Computed values

Crystal; Symmetry; Case; Functional; Remark; Result
amorphous InGaZnO4 of low density (5.53 g/cm³); -; "O atom (bonded to 1 In, 1 Ga and 1 Zn; 2.82 Å from the defect) at an O vacancy holding two H (charge 0; as two H on metals; the missing O was bonded to 1 In, 1 Ga and 1 Zn; nearest metals Zn at 2.6 Å, In at 2.6 Å, Ga at 2.7 Å, Zn at 2.9 Å and Zn at 3.2 Å)"; LAK on r2SCAN geometries; "such values missed their lab check; a learned potential made the glass"; ¹⁷O NMR quadrupolar coupling parameter C_Q 4.50 MHz
NaCl-type MgO with 2 Be substituted for Mg per 16 formula units; -; one quasi-random cell, (111) film at +1% biaxial strain, space group P1, pseudocubic axes a ≤ b ≤ c; DFT-PBEsol; "the same calculation in r2SCAN+rVV10 missed its lab check; r2SCAN+rVV10 missed a lab check of how strain shifts anatase's soft mode"; "frequency of the soft mode polarized along a 430 1/cm; soft-mode frequency along the b axis 381 1/cm; ω_soft (E ∥ c) 377 1/cm; Δε_soft/ε_ion along a 0.09; Δε_soft/ε_ion along b 0.11; fraction of the c-axis ionic permittivity due to the soft mode 0.23"
gaseous SiH(OH)2⁺; -; singlet, cation of: hydridodihydroxosilicon; ωB97X-D3(BJ); -; "zero-point vibrational energy 1.004 eV; lowest harmonic frequency 325 1/cm; harmonic wavenumber of the highest-frequency mode 3874 1/cm"
amorphous In-Ga oxide (In:Ga = 3:1); -; "O atom (bonded to 2 In and 1 Ga; 3.13 Å from the defect) at an O vacancy (charge +2; the missing O was bonded to 2 In and 1 Ga; nearest metals In at 2.1 Å, Ga at 2.4 Å, In at 2.8 Å, In at 3.1 Å and In at 3.5 Å)"; DFT (r2SCAN); "such values missed their lab check; a learned potential made the glass; includes a lasting rearrangement of the glass"; "¹⁷O NMR quadrupolar coupling parameter C_Q 4.44 MHz; asymmetry ηQ of the quadrupole coupling tensor 0.61"
amorphous Si3N4 with 4.3 NH2 and 4.3 NH per nm²; -; "reaction N-H* + MoO2Cl2 → N-MoO2Cl* + HCl at a full inhibitor layer of benzoic acid (bound by PhCOOH + NH2* → C7H5O2* + NH3; 4.3 per nm²), less one molecule per cell,, 1.16 nm² cell"; r2SCAN+rVV10; "not checked against measurements; an unconfirmed saddle; its edge-sharing tetrahedra may be unusually reactive; one patch of a glass that a learned potential made; the slab has a lower form"; "ETS relative to the separated reactants 0.52 eV; ETS − EIS, with the adsorbed state as initial state (IS) 1.15 eV"
free pair of neutral magnesium and titanium atoms; -; lowest electronic state found; scalar-relativistic r2SCAN; -; ΔE from the lowest to the next-lowest electronic configuration found at R = 2.6 Å 0.14 eV
gas-phase electron-impact dissociative ionization MoBr2(CO) + e⁻ → CO⁺ + MoBr2 + 2e⁻; -; -; r2SCAN-D4//ωB97X-D3(BJ); not checked against measurements; thermochemical threshold at 0 K 15.17 eV
the gas-phase reaction Zr(NH2)2(NMe2)2 → Zr(NH2)(NMe2)2 + NH2; -; -; a collision-limit estimate on PBE0-D3(BJ); not checked against measurements; "upper limit of log10 k∞ (k∞ in s⁻¹) at 200 °C -26.2; upper limit of log10 k∞ (k∞ in s⁻¹) at 300 °C -18.6; upper limit of log10 k∞ (k∞ in s⁻¹) at 400 °C -13.3"
GaN (gallium nitride); P6_3mc; ordered alloy formed by replacing 1 out of every 8 Ga atoms with Fe, wurtzite structure, neutral Ga7FeN8 cell of symmetry P3m1; DFT-PBEsol; -; "mean lattice parameter ⟨a⟩ (host-cell basis) 3.188 Å; c_avg (host-cell basis) 5.192 Å"
the reaction CHC(CF3)O* + O* → CC(CF3)O* + OH* on Rh(111); -; -; optB88-vdW//rev-vdW-DF2; not checked against measurements; ΔrE for separately adsorbed species 0.27 eV
a free-standing (0001) film of 6 cation layers cut from wurtzite (P63mc) AlN; -; 2×2 cell, with 3 × (OH⁻ added on the positive face and H⁺ added on the negative face) per 33 Å² cell; HSE06 on r2SCAN+rVV10 geometries; "not checked against measurements; sensitive to the arrangement of H"; ΔE_vac (P+ surface minus P− surface) 1.61 eV
the gas-phase reaction GeH3(NEt2) → GeH4 + EtN=CHMe; -; -; transition-state theory on PBE0-D3(BJ); not checked against measurements; "log10 of the HPL rate constant k∞ in s⁻¹ at 200 °C -19.9; log10 of the HPL rate constant k∞ in s⁻¹ at 300 °C -14.0; log10 of the HPL rate constant k∞ in s⁻¹ at 400 °C -9.9"
CH2CHCH* + O* -> CH2CHC* + OH* on Ir (111); -; -; rev-vdW-DF2; -; "C-H bond length in the transition state (breaking bond) 1.37 Å; length of the forming H-O bond in the transition state 1.28 Å; imaginary frequency of the transition state (magnitude, rigid slab) 1594 1/cm; q_Bader(ads) at the TS -0.93 e; ZPE correction to Ea,fwd -0.15 eV"
Ba-substituted perovskite SrTiO3 (1 Ba on Sr sites per 4 formula units); -; (001) film at -3% biaxial strain, space group Cmm2, pseudocubic axes a ≤ b; DFT (LDA); "the same calculation in r2SCAN+rVV10 missed its lab check; for one orientation of the dopants; the cell is polar, so this may be a frozen ferroelectric's response; r2SCAN+rVV10 missed a lab check of how strain shifts anatase's soft mode; omits the quantum motion that keeps real SrTiO3 non-polar"; "frequency of the soft mode polarized along a 185 1/cm; soft-mode frequency along the b axis 99 1/cm; ω_soft (E ∥ c) 113 1/cm; Δε_soft/ε_ion along a 0.14; Δε_soft/ε_ion along b 0.19; fraction of the c-axis ionic permittivity due to the soft mode 0.17"
BiPh3 adsorbed on α-cristobalite SiO2(101) with 4.9 single silanols per nm²; -; coverage 0.61 per nm², intact; HSE06-D3//r2SCAN+rVV10; the same calculation in r2SCAN+rVV10 missed its lab check; E_slab+ads − E_slab − E_ads,free -1.31 eV
monoclinic HfO2; P21/c; interstitial F, net spin 1 μB at charge 0 and 0 μB at charge -1, in a metastable form at charge -1; HISS; "the host also self-traps holes; from an extrapolated curve; such barriers missed their lab check, and real ones can be far lower"; classical hole-capture energy barrier from the crossing of the configuration-coordinate curves, initial charge -1 0.05 eV